Simulation summary

Within r2SCAN+U shifted to the HSE06 gap, Mn7Si3O14 (No. 4) is found to have an index of refraction at 589 nm for light polarized 5° from the c-axis of 2.02, a refractive index along the b axis at 589 nm of 2.06 and a RI at 589 nm (almost normal to the bc plane) of 2.14.

Within HSE06, C6H13NO4 (P2/c) is found to have a computed energy gap of 5.46 eV.

Within r²SCAN, Ni2MgLaGe2 (No. 164) is found to have a maximum ρλ over the transport axes of 19.2 ×10⁻¹⁶ Ω m².

AlMnF5 (No. 63) was studied in r2SCAN+U, where its average QTAIM atomic volume of Mn equals 10.4 Å3, its average QTAIM atomic volume of Al equals 3.0 Å3 and its average QTAIM atomic volume of F equals 14.2 Å3.